CuAl5 (space group C2/m) / GGA-PBEsol / lowest optical phonon frequency at Γ (imaginary shown as negative) 102.2 cm⁻¹ / electron-phonon coupling constant λ 0.472 / electronic mean free path at T = 300 K 12.44 nm
Au$_{8}$F$_{6}$S (space group R$\bar{3}$) / GGA-PBEsol / lowest optical phonon frequency at Γ (imaginary shown as negative) 12.27 cm⁻¹
Cd$_{4}$HgSSe$_{4}$ (space group R3m), under biaxial strain of +0.8% in the (0001) plane / HSE / lowest optical phonon frequency at Γ (imaginary shown as negative) 22.46 cm⁻¹
O$_{5}$PbTi$_{2}$ (space group C2) / HSE / lowest optical phonon frequency at Γ (imaginary shown as negative) -52.82 cm⁻¹